First-principles data

[r2SCAN+rVV10] ZnMgAs₂ (#14): shear modulus = 32 GPa, Young's modulus = 83 GPa